{"formula": "amorphous InGaZnO4 generated with a cooling rate of 270 K/ps", "case": "O atom (of a hydroxyl; neighbours Ga at 1.91 Å (which has 3 O), In at 2.31 Å (6 O), In at 2.44 Å (5 O); H at 1.016 Å; 1.02 Å from the defect) at interstitial H (charge -1; as a hydroxyl; nearest metals Ga at 2.3 Å, Ga at 2.6 Å, In at 2.9 Å, Ga at 2.9 Å and Zn at 3.0 Å)", "xc": "HSE06 ΔSCF on r2SCAN geometries", "remark": "a learned potential made the glass; metals trap two of the electrons, and in HSE06 such forms are almost never as stable as charge +1; includes a lasting rearrangement of the glass; without the cell's charged background, about 0.2 eV higher per unit of positive charge", "O 1s XPS binding energy shift vs. the mean over O atoms in the defect-free film [eV]": 1.02}